{"formula": "cubic Cu3Ga5Sb2S6", "sg": "No. 217", "xc": "r2SCAN", "ρ_calc [g/cm³]": 4.81, "ΔE vs. competing phases [meV/atom]": 61, "cohesive energy [eV atom⁻¹]": 3.56}
{"formula": "trigonal intermetallic Ti2MnOs3", "sg": "No. 164", "xc": "r2SCAN", "ρ_calc [g/cm³]": 13.98, "cohesive energy [eV atom⁻¹]": 6.67, "DOS at the Fermi level [per eV per atom]": 0.424}
{"formula": "Ni29Ir2O32", "sg": "Cm", "xc": "r2SCAN+U", "ρ_calc [g/cm³]": 7.30, "ΔE vs. competing phases [meV/atom]": 59}
{"formula": "NdTaO4", "sg": "P21/c", "xc": "r2SCAN", "ρ_calc [g/cm³]": 7.56, "ΔE vs. competing phases [meV/atom]": 28}
{"formula": "rhombohedral silver tantalate", "sg": "No. 167", "xc": "r2SCAN+rVV10", "ρ_calc [g/cm³]": 9.32, "ΔE vs. competing phases [meV/atom]": -7, "cohesive energy [eV atom⁻¹]": 6.28, "experimental value": "AgTaO3 (perovskite type): density = 9.244 g/cm³ (X-ray cell volume)"}
{"formula": "tetragonal SnSiO4", "sg": "No. 141", "xc": "r2SCAN", "ρ_calc [g/cm³]": 5.52, "ΔE vs. competing phases [meV/atom]": 147, "cohesive energy [eV atom⁻¹]": 5.51}
{"formula": "La6Cu5Sb8", "sg": "I-4", "xc": "r2SCAN", "ρ_calc [g/cm³]": 7.35, "ΔE vs. competing phases [meV/atom]": 10, "cohesive energy [eV atom⁻¹]": 4.33, "DOS at the Fermi level [per eV per atom]": 0.29}
{"formula": "hexagonal actinium cobalt silicide (Ac2CoSi)", "sg": "No. 187", "xc": "r2SCAN+rVV10", "ρ_calc [g/cm³]": 7.55, "ΔE vs. competing phases [meV/atom]": 74, "cohesive energy [eV atom⁻¹]": 4.71, "DOS at the Fermi level [per eV per atom]": 0.71}
{"formula": "LiB26N26", "sg": "R-3", "xc": "r2SCAN+D4", "ρ_calc [g/cm³]": 2.33, "ΔE vs. competing phases [meV/atom]": 38, "DOS at the Fermi level [per eV per atom]": 0.10}
{"formula": "monoclinic titanium vanadium molybdenum oxide (TiV2MoO10)", "sg": "No. 4", "xc": "r2SCAN+rVV10", "ρ_calc [g/cm³]": 3.23, "ΔE vs. competing phases [meV/atom]": 25, "cohesive energy [eV atom⁻¹]": 6.07}
{"formula": "Th4Mg3Si2", "sg": "Amm2", "xc": "r2SCAN", "ρ_calc [g/cm³]": 7.36, "ΔE vs. competing phases [meV/atom]": 195, "cohesive energy [eV atom⁻¹]": 4.45, "DOS at the Fermi level [per eV per atom]": 0.96}
{"formula": "orthorhombic cesium lanthanum samarium sulfide (Cs2LaSmS4)", "sg": "No. 51", "xc": "r2SCAN", "ρ_calc [g/cm³]": 4.49, "ΔE vs. competing phases [meV/atom]": 2}
{"formula": "fluorite-type cobaltous fluoride", "xc": "r2SCAN+U", "ρ_calc [g/cm³]": 5.21, "ΔE vs. competing phases [meV/atom]": 36, "experimental value": "CoF2 (P42/mnm): density = 4.43 g/cm³"}
{"formula": "monoclinic lead zirconium oxide (PbZrO4)", "sg": "No. 4", "xc": "r2SCAN", "ρ_calc [g/cm³]": 7.89, "ΔE vs. competing phases [meV/atom]": 29, "cohesive energy [eV atom⁻¹]": 5.64}
{"formula": "tetragonal Mo2SiB2", "sg": "No. 119", "xc": "r2SCAN", "ρ_calc [g/cm³]": 7.52, "ΔE vs. competing phases [meV/atom]": 102, "cohesive energy [eV atom⁻¹]": 6.05, "DOS at the Fermi level [per eV per atom]": 0.46}
{"formula": "hexagonal tungsten iridium carbide (W2Ir2C)", "sg": "No. 194", "xc": "r2SCAN", "ρ_calc [g/cm³]": 19.35, "ΔE vs. competing phases [meV/atom]": 137, "cohesive energy [eV atom⁻¹]": 7.71, "DOS at the Fermi level [per eV per atom]": 0.43}
{"formula": "cubic indium metal", "sg": "No. 220", "xc": "r2SCAN+rVV10", "ρ_calc [g/cm³]": 7.39, "ΔE vs. competing phases [meV/atom]": 8, "cohesive energy [eV atom⁻¹]": 2.65, "DOS at the Fermi level [per eV per atom]": 0.45, "experimental value": "In (I4/mmm): cohesive energy = 243.3 kJ/mol (sublimation enthalpy at 298 K); In (face-centred tetragonal, I4/mmm): density = 7.3 g/cm³ (293.2 K)"}
{"formula": "trigonal niobium silver carbide (Nb2AgC)", "sg": "No. 164", "xc": "r2SCAN", "ρ_calc [g/cm³]": 8.35, "cohesive energy [eV atom⁻¹]": 6.17, "DOS at the Fermi level [per eV per atom]": 0.541}
{"formula": "ScTi8N11", "sg": "C2/m", "xc": "r2SCAN", "ρ_calc [g/cm³]": 4.59, "ΔE vs. competing phases [meV/atom]": 46, "cohesive energy [eV atom⁻¹]": 6.47, "DOS at the Fermi level [per eV per atom]": 0.23}
{"formula": "monoclinic intermetallic Ir3PdSn4", "sg": "No. 14", "xc": "LDA", "ρ_calc [g/cm³]": 12.71, "ΔE vs. competing phases [meV/atom]": 1, "DOS at the Fermi level [per eV per atom]": 0.40}
{"formula": "orthorhombic intermetallic MoGaAl", "sg": "No. 63", "xc": "r2SCAN+rVV10", "ρ_calc [g/cm³]": 7.16, "ΔE vs. competing phases [meV/atom]": 20, "cohesive energy [eV atom⁻¹]": 4.51, "DOS at the Fermi level [per eV per atom]": 0.27}
{"formula": "rhombohedral intermetallic Ru3IrZnGa3", "sg": "No. 166", "xc": "r2SCAN", "ρ_calc [g/cm³]": 11.82, "ΔE vs. competing phases [meV/atom]": 49, "cohesive energy [eV atom⁻¹]": 4.79, "DOS at the Fermi level [per eV per atom]": 0.59}
{"formula": "zavaritskite (bismuthyl fluoride)", "sg": "No. 129", "xc": "r2SCAN", "ρ_calc [g/cm³]": 9.31, "ΔE vs. competing phases [meV/atom]": -23, "cohesive energy [eV atom⁻¹]": 3.94, "experimental value": "density = 9 g/cm³ (zavaritskite, synthetic)"}
{"formula": "Nb8Zn4Ga20H", "sg": "Pmm2", "case": "no spin", "xc": "r2SCAN", "ρ_calc [g/cm³]": 7.93, "cohesive energy [eV atom⁻¹]": 3.84, "DOS at the Fermi level [per eV per atom]": 0.226}
{"formula": "orthorhombic intermetallic Nb6AuBi", "sg": "No. 63", "xc": "r2SCAN", "ρ_calc [g/cm³]": 9.94, "cohesive energy [eV atom⁻¹]": 5.55, "DOS at the Fermi level [per eV per atom]": 0.758}
{"formula": "rhombohedral sodium actinium cadmium oxide (NaAc3CdO6)", "sg": "No. 160", "xc": "r2SCAN", "ρ_calc [g/cm³]": 7.84, "ΔE vs. competing phases [meV/atom]": 82, "cohesive energy [eV atom⁻¹]": 5.51}
{"formula": "rocksalt lanthanum mononitride", "xc": "r2SCAN", "ρ_calc [g/cm³]": 6.80, "cohesive energy [eV atom⁻¹]": 5.88, "experimental value": "density = 6.73 g/cm³, cohesive energy = 1205 kJ/mol, or 6.244 eV per atom (heats of formation)"}
{"formula": "tetragonal barium nitride (BaN4)", "sg": "No. 141", "xc": "r2SCAN+rVV10", "ρ_calc [g/cm³]": 2.66, "cohesive energy [eV atom⁻¹]": 4.59, "DOS at the Fermi level [per eV per atom]": 0.517}
{"formula": "trigonal indium vanadium selenide (InV6Se8)", "sg": "No. 147", "xc": "r2SCAN", "ρ_calc [g/cm³]": 5.75, "ΔE vs. competing phases [meV/atom]": 53, "cohesive energy [eV atom⁻¹]": 4.33}
{"formula": "HfTe2", "sg": "P63mc", "xc": "r2SCAN+D4", "ρ_calc [g/cm³]": 7.50, "ΔE vs. competing phases [meV/atom]": 5, "DOS at the Fermi level [per eV per atom]": 0.10}
{"formula": "rhombohedral sodium scandium nitride (NaSc4N3)", "sg": "No. 166", "xc": "r2SCAN", "ρ_calc [g/cm³]": 3.26, "ΔE vs. competing phases [meV/atom]": 84, "cohesive energy [eV atom⁻¹]": 5.51, "DOS at the Fermi level [per eV per atom]": 0.25}
{"formula": "Sc4Se5S", "sg": "F222", "xc": "r2SCAN+rVV10", "ρ_calc [g/cm³]": 4.31, "ΔE vs. competing phases [meV/atom]": 6, "cohesive energy [eV atom⁻¹]": 5.35}